Relaxed structures from a DFT study of interstitial H near the interface of Si3N4 on the polar faces of GaN

They can include metastable forms and reference structures, such as a clean host or a free molecule. Learned potentials proposed many of the starting structures, and made any amorphous part.

A periodic cell (Ga150H43N292Si100, charge +1), relaxed in HSE06:
585
Lattice="11.0371 11.4701 0 -11.9201 11.4701 0 -0.2932 -0.2245 23.9293" pbc="T T T"
H -4.233 10.3 0.024
H 7.247 10.296 0.026
N -1.759 12.702 0.446
N 9.72 12.7 0.443
N 0.031 6.63 0.537
N -0.412 18.1 0.541
N -2.294 4.404 0.682
N -2.736 15.876 0.686
N 0.763 3.566 0.833
N 2.167 8.858 0.838
N -0.94 9.636 0.79
N -7.174 11.088 0.777
N 4.305 11.088 0.776
N -4.925 13.436 0.818
N 6.553 13.435 0.817
N -8.08 14.184 0.837
N 3.398 14.184 0.838
N 0.321 15.037 0.836
N -5.788 16.451 0.763
N 5.69 16.451 0.761
N 1.725 20.328 0.841
N -1.381 21.105 0.794
N 3.057 5.777 0.884
N -3.172 7.358 0.928
N -6.213 8.079 0.901
N 5.267 8.079 0.903
N -10.234 11.902 0.862
N 1.245 11.903 0.861
N 2.614 17.247 0.886
N -3.614 18.828 0.933
N -4.061 10.402 1.011
N 7.419 10.401 1.013
Ga -1.343 7.84 1.35
Ga -2.247 10.971 1.319
Ga 9.232 10.972 1.321
Ga -3.18 13.969 1.254
Ga 8.298 13.97 1.251
Ga 0.404 1.682 1.36
Ga -0.526 4.875 1.412
Ga 4.754 6.262 1.419
Ga 1.781 7.03 1.366
Ga 0.841 10.182 1.394
Ga -5.39 11.74 1.45
Ga 6.089 11.74 1.45
Ga -0.038 13.151 1.362
Ga -6.229 14.643 1.41
Ga 5.251 14.644 1.409
Ga -0.968 16.345 1.417
Ga 4.312 17.732 1.417
Ga 1.339 18.5 1.369
Ga -1.785 19.31 1.355
Ga 0.399 21.653 1.397
Ga 2.583 4.083 1.465
Ga -3.632 5.562 1.455
Ga -7.561 9.338 1.495
Ga 3.917 9.338 1.495
Ga -8.543 12.372 1.454
Ga 2.935 12.372 1.454
Ga 2.141 15.553 1.467
Ga -4.075 17.032 1.459
Ga -4.478 8.614 1.562
Ga 7 8.614 1.567
N 0.354 1.743 3.338
N -0.511 4.834 3.334
N -1.372 7.847 3.313
N -2.259 10.939 3.3
N 9.22 10.938 3.302
N -0.087 13.213 3.34
N -3.122 13.976 3.273
N 8.357 13.976 3.27
N -0.953 16.304 3.34
N -1.814 19.317 3.319
N 2.57 4.001 3.408
N -3.603 5.55 3.377
N 4.817 6.317 3.389
N 1.691 7.091 3.353
N -7.569 9.365 3.415
N 3.91 9.364 3.414
N 0.814 10.123 3.367
N -5.387 11.665 3.404
N 6.092 11.665 3.404
N -8.444 12.419 3.406
N 3.035 12.418 3.405
N -6.266 14.732 3.371
N 5.212 14.732 3.369
N 2.128 15.471 3.41
N -4.044 17.02 3.382
N 4.375 17.787 3.387
N 1.249 18.561 3.357
N 0.372 21.593 3.371
N -4.475 8.613 3.466
N 7.004 8.613 3.471
Ga 0.802 3.511 3.995
Ga -2.267 4.269 3.978
Ga 3.023 5.807 3.978
Ga -0.052 6.602 4.015
Ga -3.126 7.334 4.015
Ga 2.122 8.862 4.022
Ga -0.948 9.647 3.976
Ga -4.022 10.427 4.007
Ga 7.456 10.428 4.009
Ga -10.237 11.923 3.983
Ga 1.241 11.922 3.983
Ga -1.828 12.707 3.992
Ga 9.65 12.709 3.991
Ga -4.907 13.466 3.955
Ga 6.571 13.467 3.953
Ga -8.019 14.205 4.027
Ga 3.461 14.204 4.027
Ga 0.361 14.98 3.997
Ga -2.709 15.738 3.982
Ga -5.818 16.5 4.021
Ga 5.663 16.5 4.019
Ga 2.584 17.276 3.978
Ga -0.493 18.071 4.019
Ga -3.569 18.804 4.02
Ga 1.681 20.332 4.023
Ga -1.39 21.118 3.979
Ga -6.248 8.084 4.058
Ga 5.229 8.084 4.06
Ga -7.134 11.158 4.056
Ga 4.344 11.157 4.056
N -2.263 4.276 5.932
N 3.022 5.805 5.946
N -0.95 9.646 5.937
N -4.912 13.457 5.93
N 6.567 13.457 5.929
N -2.704 15.745 5.937
N 2.582 17.275 5.947
N -1.392 21.117 5.943
N -1.386 1.224 5.957
N 0.809 3.512 5.952
N -5.362 5.033 5.961
N -0.066 6.582 5.962
N -3.134 7.344 5.957
N -6.25 8.095 5.993
N 5.227 8.095 5.995
N -9.347 8.875 5.974
N 2.131 8.874 5.971
N -4.023 10.414 5.96
N 7.455 10.414 5.964
N -7.134 11.159 6.001
N 4.344 11.158 6.001
N -10.232 11.928 5.96
N 1.247 11.927 5.959
N -1.827 12.693 5.957
N -8.017 14.213 5.979
N 3.462 14.212 5.978
N 0.368 14.981 5.955
N -5.804 16.503 5.965
N -0.507 18.053 5.97
N -3.576 18.814 5.966
Ga 0.381 1.734 6.617
Ga -2.716 2.495 6.58
Ga 2.577 4.024 6.596
Ga -0.499 4.789 6.588
Ga -3.593 5.553 6.561
Ga -6.692 6.299 6.596
Ga 4.782 6.299 6.597
Ga 1.712 7.084 6.591
Ga -1.375 7.877 6.599
Ga -4.473 8.624 6.574
Ga 7.003 8.625 6.576
Ga -7.581 9.371 6.61
Ga 3.894 9.371 6.611
Ga -10.668 10.153 6.615
Ga 0.809 10.151 6.616
Ga -2.262 10.91 6.608
Ga 9.215 10.914 6.607
Ga -5.359 11.678 6.596
Ga 6.118 11.681 6.595
Ga -8.472 12.436 6.617
Ga 3.005 12.435 6.618
Ga -0.061 13.2 6.619
Ga -3.157 13.96 6.582
Ga -6.246 14.712 6.589
Ga 5.233 14.714 6.588
Ga 2.138 15.493 6.594
Ga -0.94 16.257 6.589
Ga -4.036 17.021 6.564
Ga 1.274 18.554 6.59
Ga -1.816 19.348 6.601
N -2.721 2.5 8.536
N -0.486 4.791 8.542
N -3.598 5.566 8.5
N -6.688 6.289 8.546
N 4.788 6.288 8.548
N 1.717 7.087 8.535
N -4.481 8.628 8.521
N 6.996 8.627 8.526
N -3.161 13.966 8.539
N -6.252 14.706 8.544
N 5.227 14.708 8.542
N -0.927 16.26 8.548
N -4.039 17.034 8.508
N 1.278 18.557 8.539
N 0.39 1.73 8.593
N 2.578 4.02 8.557
N -1.369 7.904 8.55
N -7.584 9.357 8.552
N 3.892 9.356 8.553
N -10.661 10.149 8.594
N 0.817 10.148 8.59
N -2.264 10.908 8.571
N 9.213 10.912 8.575
N -5.37 11.665 8.56
N 6.106 11.666 8.56
N -8.472 12.437 8.575
N 3.005 12.436 8.576
N -0.052 13.196 8.595
N 2.138 15.489 8.556
N -1.81 19.374 8.564
Ga -2.273 4.304 9.124
Ga -0.054 6.601 9.137
Ga -3.143 7.354 9.119
Ga -6.241 8.081 9.137
Ga 5.23 8.081 9.138
Ga -2.714 15.765 9.122
Ga -0.489 18.066 9.128
Ga -3.591 18.824 9.111
Ga -1.392 1.236 9.185
Ga 0.834 3.517 9.236
Ga -5.348 5.017 9.154
Ga 3.012 5.8 9.198
Ga -9.34 8.86 9.214
Ga 2.132 8.858 9.218
Ga -4.034 10.396 9.186
Ga 7.439 10.4 9.184
Ga -7.156 11.142 9.172
Ga 4.319 11.141 9.173
Ga -1.832 12.695 9.19
Ga -4.927 13.447 9.185
Ga 6.551 13.451 9.184
Ga -8.023 14.222 9.211
Ga 3.459 14.219 9.211
Ga 0.398 14.979 9.232
Ga -5.796 16.485 9.153
Ga 2.578 17.267 9.194
Ga -0.932 9.677 9.28
Ga -10.211 11.918 9.271
Ga 1.267 11.91 9.278
Ga -1.373 21.159 9.268
N -2.278 4.342 11.05
N -3.133 7.376 11.036
N -3.574 18.846 11.043
N -1.414 1.25 11.128
N -5.334 4.983 11.108
N 3.007 5.803 11.147
N -0.058 6.633 11.058
N -6.229 8.044 11.076
N 5.247 8.042 11.08
N -7.197 11.091 11.111
N 4.281 11.089 11.112
N -1.854 12.711 11.133
N -2.716 15.807 11.055
N -5.775 16.452 11.111
N 2.567 17.27 11.143
N -0.497 18.101 11.066
N 0.83 3.529 11.236
N -9.33 8.831 11.179
N 2.145 8.831 11.178
N -4.048 10.393 11.159
N 7.427 10.393 11.161
N -4.925 13.431 11.158
N 6.552 13.431 11.154
N -8.023 14.228 11.169
N 3.457 14.225 11.169
N 0.393 14.996 11.234
N -0.923 9.74 11.316
N -10.201 11.899 11.254
N 1.279 11.895 11.262
N -1.369 21.211 11.343
Ga -0.951 16.322 11.632
Ga -1.824 19.363 11.648
Ga -2.706 2.571 11.692
Ga -0.517 4.868 11.651
Ga -3.604 5.623 11.715
Ga -6.674 6.249 11.705
Ga 4.797 6.246 11.707
Ga -1.386 7.894 11.732
Ga -4.476 8.584 11.704
Ga 6.99 8.589 11.697
Ga -7.538 9.281 11.741
Ga 3.927 9.279 11.742
Ga -5.441 11.625 11.717
Ga 6.03 11.632 11.717
Ga -3.145 14.025 11.694
Ga -4.048 17.082 11.692
Ga 0.355 1.717 11.842
Ga 1.673 7.051 11.817
Ga 9.116 11.023 11.849
Ga -0.085 13.176 11.842
Ga -6.254 14.682 11.773
Ga 5.227 14.688 11.771
Ga 1.249 18.52 11.805
Ga 2.605 4.053 11.922
Ga -2.348 10.996 11.857
Ga -8.426 12.434 11.855
Ga 3.051 12.431 11.857
Ga 2.171 15.518 11.92
Ga -10.531 10.116 11.991
Ga 0.928 10.102 12.006
H 0.213 1.504 13.384
H -8.185 12.575 13.442
H 3.32 12.591 13.444
H -0.232 12.997 13.386
N -2.535 2.954 13.543
N -0.682 5.194 13.585
N -3.394 5.772 13.632
N -6.467 6.095 13.603
N 5.03 6.084 13.605
N -1.484 7.811 13.629
N -4.495 8.274 13.595
N 6.97 8.268 13.594
N -5.815 11.474 13.552
N 5.661 11.483 13.552
N -2.966 14.42 13.55
N -1.116 16.676 13.581
N -3.78 17.257 13.612
N 1.396 7.127 13.74
N -7.416 8.678 13.741
N 4.05 8.67 13.743
N 0.977 18.592 13.743
N -1.906 19.305 13.656
N 2.949 4.276 13.8
N 2.504 15.749 13.799
N -2.893 11.467 13.939
N 8.574 11.477 13.936
N -6.346 14.592 13.871
N 5.129 14.6 13.87
H -0.017 4.529 14.005
N -9.931 9.79 13.96
N 1.563 9.812 13.961
H -0.452 15.997 14.008
H -1.7 20.246 13.997
Si -2.322 4.573 14.077
H -7.2 9.612 14.119
H 4.257 9.603 14.127
H -5.376 14.838 14.094
H 6.098 14.85 14.092
Si -2.751 16.028 14.082
Si -3.077 7.412 14.151
Si -5.979 7.6 14.195
Si 5.471 7.601 14.198
Si -3.594 18.854 14.182
Si -0.222 6.83 14.265
Si -0.584 18.225 14.305
Si -7.37 16.105 14.363
Si 4.109 16.113 14.359
H 0.454 2.654 14.457
Si 2.373 8.334 14.484
H -2.156 10.969 14.486
H 9.314 11.012 14.5
H 0.012 14.122 14.463
Si 1.962 19.808 14.488
Si -4.518 11.175 14.622
Si 6.951 11.198 14.628
Si -6.314 12.799 14.586
Si 5.147 12.809 14.58
Si -3.077 13.177 14.713
Si 8.388 13.202 14.713
N 0.108 14.881 15.141
N 0.557 3.391 15.156
Si 2.176 3.908 15.272
Si -10.56 10.592 15.262
Si 0.895 10.595 15.255
N -4.658 12.843 15.281
N 6.81 12.855 15.286
Si 1.738 15.374 15.27
N -10.393 12.265 15.509
N 1.075 12.274 15.51
N -2.272 4.311 15.742
N -0.806 10.641 15.681
N -2.703 15.799 15.744
N -1.236 22.089 15.661
N -8.552 14.209 15.845
N 2.922 14.205 15.845
N -1.373 1.827 15.896
N -5.783 7.643 15.905
N 5.696 7.646 15.906
N -3.01 7.852 15.857
N -4.89 10.171 15.927
N 6.588 10.179 15.925
N -7.261 11.931 15.904
N 4.212 11.932 15.903
N -1.813 13.304 15.908
N -3.445 19.34 15.851
N -0.393 6.778 16.013
N -0.831 18.244 16.022
N -7.218 16.297 16.091
N 4.254 16.296 16.089
Si -0.86 3.452 16.17
N -8.67 8.035 16.171
N 2.805 8.037 16.171
Si -1.3 14.922 16.175
Si -0.099 0.793 16.27
Si -0.542 12.264 16.288
Si -8.894 12.649 16.283
Si 2.575 12.644 16.282
H -2.439 5.091 16.361
N 1.948 5.25 16.403
Si -4.439 8.584 16.439
Si 7.027 8.599 16.445
H -2.866 16.576 16.369
N 1.502 16.721 16.402
Si -1.674 7.574 16.899
Si -7.095 7.922 16.904
Si 4.375 7.923 16.904
N -10.185 10.016 16.897
N 1.29 10.025 16.893
Si -6.203 10.862 16.921
Si 5.267 10.868 16.922
Si -2.117 19.043 16.916
Si -7.388 14.806 16.986
Si 4.086 14.805 16.984
H -5.507 13.515 17.069
H 5.966 13.518 17.067
Si 3.442 5.389 17.206
Si 0.49 5.745 17.155
Si 3.001 16.86 17.206
Si 0.055 17.2 17.178
Si -0.362 10.189 17.301
Si -0.799 21.657 17.298
N -7.231 9.572 17.522
N 4.246 9.573 17.521
N -0.41 4.207 17.611
Si -8.96 9.156 17.606
Si 2.51 9.16 17.599
N -0.851 15.674 17.617
N -6.236 13.817 17.719
N 5.237 13.818 17.718
H -4.667 6.045 17.843
H -5.107 17.513 17.843
N -1.175 8.906 17.937
N -9.334 12.824 17.924
N 2.142 12.824 17.925
N -1.618 20.376 17.933
N -0.15 0.302 17.987
N -0.586 11.777 18.005
N -2.077 6.423 18.09
N 4.065 6.693 18.101
N -2.522 17.889 18.091
N 3.618 18.165 18.102
N 3.498 3.998 18.203
N -4.397 8.764 18.152
N 7.087 8.766 18.152
N -5.078 11.586 18.175
N 6.399 11.588 18.174
N 3.05 15.469 18.201
H -9.866 12.079 18.343
H 1.6 12.082 18.34
N 0.604 6.742 18.585
N 0.158 18.213 18.59
H -3.191 13.607 18.71
H 8.296 13.608 18.682
Si -3.548 5.986 18.799
Si -3.995 17.452 18.805
Si -4.112 10.356 18.879
Si 7.365 10.362 18.88
Si -9.243 14.194 18.941
Si 2.234 14.193 18.943
Si -1.415 3.886 19.049
N -1.823 2.203 19.109
N -2.266 13.671 19.122
Si -1.858 15.349 19.061
Si -6.024 12.742 19.155
Si 5.452 12.746 19.155
N -3.121 4.421 19.339
N -9.369 8.839 19.333
N 2.111 8.842 19.331
N -3.561 15.89 19.346
Si -1.111 0.681 19.415
Si -0.91 6.508 19.376
Si -1.553 12.146 19.425
Si -1.353 17.975 19.384
N -2.501 10.666 19.497
N 8.979 10.669 19.49
Si -1.371 9.29 19.637
Si -1.814 20.764 19.64
Si -4.975 8.119 19.719
Si 6.502 8.122 19.721
Si 4.277 6.271 19.824
Si 3.837 17.741 19.825
Si 1.603 7.26 19.935
Si 1.162 18.73 19.943
N 1.309 3.026 19.969
N -6.942 11.393 19.952
N 4.537 11.394 19.952
N 0.866 14.496 19.973
N -0.544 4.971 20.074
N -8.091 13.75 20.111
N 3.388 13.75 20.11
N -0.985 16.44 20.078
N -3.98 6.853 20.248
N -6.491 16.367 20.176
N 4.985 16.367 20.175
N -4.422 18.326 20.248
N 2.566 5.857 20.268
N -1.583 7.768 20.317
N -6.583 7.919 20.268
N 4.896 7.921 20.267
N -4.838 9.748 20.317
N 6.642 9.749 20.316
N 2.122 17.326 20.27
N -2.028 19.239 20.314
Si -4.366 4.041 20.438
N -5.518 13.943 20.365
N 5.96 13.945 20.363
Si -4.808 15.508 20.444
N -9.779 11.785 20.5
N 1.699 11.786 20.503
Si 1.129 4.654 20.613
N -0.025 9.885 20.583
Si -9.758 10.059 20.575
Si 1.719 10.059 20.574
Si 0.69 16.122 20.619
N -0.467 21.357 20.579
Si -6.694 9.734 20.801
Si 4.782 9.736 20.801
Si -8.145 12.192 20.801
Si 3.333 12.192 20.801
Si -7.021 14.827 20.758
Si 4.458 14.828 20.758
N -0.486 0.93 21.131
Si 1.134 1.597 21.053
H -0.383 10.694 21.103
N -0.928 12.399 21.141
Si 0.691 13.065 21.057
H -0.824 22.172 21.093
Si -2.786 7.365 21.469
N 0.696 7.356 21.544
H 0.15 8.215 21.495
Si -3.229 18.837 21.472
N 0.25 18.827 21.547
H -0.294 19.687 21.498
N -8.338 9.883 21.666
N 3.141 9.884 21.666
Si -4.214 10.085 21.916
Si 7.262 10.088 21.916
N 7.931 11.744 22.149
N -4.115 4.297 22.174
N -3.548 11.742 22.154
N -4.556 15.768 22.177
N 0.775 4.824 22.32
N -3.279 8.734 22.321
N 8.199 8.738 22.32
N 0.332 16.296 22.324
N -1.933 6.019 22.359
N -5.947 10.142 22.399
N 5.531 10.143 22.398
N -7.403 15.095 22.413
N 4.076 15.097 22.413
N -2.375 17.492 22.36
Si -1.67 1.252 22.505
N 1.676 2.296 22.537
N -1.356 3.026 22.523
H -4.351 12.284 22.488
H 7.128 12.29 22.477
N -7.846 12.402 22.474
N 3.633 12.404 22.474
Si -2.112 12.721 22.509
N 1.235 13.768 22.54
N -1.798 14.498 22.525
H -5.988 6.112 22.561
H 5.484 6.11 22.561
Si -0.167 6.229 22.642
Si -0.61 17.7 22.647
Si -2.508 4.39 22.837
Si -2.95 15.861 22.841
Si -6.136 16.185 22.942
Si 5.345 16.186 22.94
Si 0.38 3.347 23.041
Si -7.424 10.823 22.957
Si 4.054 10.824 22.957
Si -8.493 13.869 23.046
Si 2.986 13.871 23.047
Si -0.063 14.818 23.044
H 1.93 8.635 23.747
H -1.301 9.397 23.701
H -1.742 20.865 23.705
H -3.516 7.293 23.848
H -6.467 7.908 23.812
H 5.017 7.908 23.815
H 1.487 20.106 23.75
H -3.958 18.761 23.854
